DFT results

- PbZnSTe (No. 160): r2SCAN meta-GGA formation energy -0.48 eV/atom
- Mg2Cd2S3Se (No. 65): RPBE (remark: doubtful: it includes the strain energy of another functional's geometry) formation energy -0.85 eV/atom